We ran r²SCAN+SOC on the (100) surface of BiSb3Se6 (P21/m) (11.4 Å film) (remark: doubtful: it includes the strain energy of another functional's geometry) and found that its surface energy is 0.19 J/m².
We ran PET-OMat-S (machine-learned potential) on the (10-10) surface plane of hexagonal Ga3NiRu2Zr3 (P-62m) (film thickness 18.4 Å) and found that its surface energy is 1.78 J/m².
We ran r²SCAN on the (110) surface plane of orthorhombic CsPSSe2 (Immm) (film thickness 17.0 Å) and found that its surface energy is 0.08 J/m².
We ran SevenNet-l3i5 (machine-learned potential) on the (0001) surface plane of rhombohedral BiYO3 (R-3) (film thickness 19.7 Å) and found that its surface energy is 1.02 J/m².
We ran GGA-PBEsol on the (11-20) surface of In4GaAs5 (R3m) (6.4 Å film) and found that its surface energy is 0.58 J/m².
When the (0001) surface plane of hexagonal Al3Co (P63/mmc) (film thickness 3.7 Å) is calculated with HSE (remark: doubtful: it includes the strain energy of another functional's geometry), the surface energy is 1.77 J/m².
When the (100) surface plane of monoclinic Cu2AgCa2 (C2/c) (film thickness 14.2 Å) is calculated with HSE (remark: doubtful: it includes the strain energy of another functional's geometry), the surface energy is 0.74 J/m².
We ran BEEF-vdW on the (10-10) surface plane of rhombohedral Rh3IrMg4 (R-3m) (film thickness 6.3 Å) (remark: doubtful: it includes the strain energy of another functional's geometry) and found that its surface energy is 1.82 J/m².